DFT results

compound; system; functional; remark; stable charge across the gap of bixbyite In2O3 [e]
an O vacancy with added 2 F near the interface of amorphous Al2O3 on bixbyite In2O3(001); 0.1 Å into the amorphous Al2O3 from interface 1; DFT-HSE06; "one site in one model; shallow levels aren't counted"; 0.00